First-principles data

p(2×2)-O/Ir(111) (0.25 ML, fcc hollow), surface Ir atom (bonded to 9 Ir, and to O of the adsorbate; 1.2 Å below the adsorbate-free surface's top heavy atom) beside intact adsorbed SiMe3(OMe), coverage = 0.98/nm2 / r2SCAN on r2SCAN+rVV10 geometries (remark: a bond of the surface opens) / Bader charge of Ir (ground state) 0.11 e / Bader charge of Ir (with the core hole, counting its charge) -0.06 e